Calculated properties

Calculations on Ta5Zn3 (space group I4/mcm, #140) with r2SCAN yield a cell volume per atom of 16.4 Å³ per atom.